Calculations on palladium-site gold (site 2 of 2) in CaPd6In6 (No. 71) (x_Au = 16.7%) with DFT (LDA) yield a density of states within about 0.4 eV of the Fermi energy of 0.494 states/eV per atom. With hybrid DFT (HSE06), we obtain for a neutral cobalt-site vacancy in a sheet of CoPtSe4 (calculated in a cell of 36 atoms) a density of states within about 0.4 eV of the Fermi energy of 0.261 states/eV per atom. With vdW-DF3-opt2, we obtain for carbon-site selenium in V2AlC MAX phase (1/8 substitution) a density of states within about 0.4 eV of the Fermi energy of 0.646 states/eV per atom. Calculations on Pd2AuSnSb (P3m1) with hybrid DFT (HSE06) yield a density of states within about 0.4 eV of the Fermi energy of 0.305 states/eV per atom. Calculations on a neutral palladium-site vacancy in LiPd2 (No. 227) (calculated in a cell of 24 atoms) with hybrid DFT (HSE06) yield a density of states within about 0.4 eV of the Fermi energy of 0.390 states/eV per atom. With DFT (r2SCAN), we obtain for a neutral hydrogen interstitial in La6CO5 (No. 12) (calculated in a cell of 36 atoms) a density of states within about 0.4 eV of the Fermi energy of 0.345 states/eV per atom. Calculations on Ti6TaIn5 (No. 65) with DFT (r2SCAN) yield a density of states within about 0.4 eV of the Fermi energy of 0.865 states/eV per atom. Calculations on TaNb2Mo9 (No. 71) with DFT (LDA) yield a density of states within about 0.4 eV of the Fermi energy of 0.529 states/eV per atom.